Calculated properties

monoclinic VSCl (#12), under uniaxial strain of -2.4% in the [010] direction by rev-vdW-DF2 → volume 18 A^3/atom